- barium yttrium bismuth sulfide Ba2Y2Bi2S (space group No. 139), (100) slab, film thickness 5.2 Å: PBEsol WF 2.37 eV
- Ni-Au-In compound NiAu2In (space group No. 139), (100) slab, film thickness 6.1 Å: BEEF-vdW WF 4.91 eV
- strontium tin antimonide Sr2SnSb2 (space group No. 127), (100) slab, film thickness 16.4 Å: r2SCAN+SOC (remark: doubtful) WF 3.05 eV
- Ca-Au-Zn compound Ca2Au2Zn, film with its surfaces parallel to the (100) planes, about 11 Å thick, orientation given in the ordered crystal's axes, with yttrium in place of the outermost calcium: PBEsol WF 3.17 eV
- Rh-Sn compound Rh2Sn (space group No. 62), (110) slab, film thickness 5.0 Å: PBEsol WF 4.64 eV
- Mg-Au-Ag compound Mg2Au2Ag3 (space group No. 12), (100) slab, film thickness 4.4 Å: LDA WF 3.62 eV
- Zr-Ta-Ru compound ZrTaRu, film with its surfaces parallel to the (110) planes, ca. 11 Å thick, outermost ruthenium exchanged for iron: PBEsol WF 3.98 eV
- TaRhCoZn (space group F-43m), (110) surface, 4.2 Å film: PBEsol WF 4.68 eV